DFT results

With DFT (r2SCAN), we obtain for carbon-doped polar orthorhombic HfO2 (space group Pca2_1), C on 1.56% of anion sites, compensating V_O on 1.56% of O sites (mechanically free, Hf32CO62 cell, monodomain, long axis as 1, polarization as 3, sign of P taken from the fluorite reference) (remark: not checked against measurements) a C44 of 89 GPa, a C55 of 83 GPa and a C66 of 119 GPa. Calculations on polar orthorhombic (Pca21) Hf0.5Zr0.5O2 with Zn on 3.12% of the cation sites and W on 3.12% of the cation sites (stress-free, one quasi-random Hf15Zr15ZnWO64 cell, single domain, axis 1 the long one and 3 along the polarization as counted from fluorite) with r2SCAN+rVV10 (remark: not checked against measurements) yield a C44 of 88 GPa, a C55 of 88 GPa and a C66 of 121 GPa.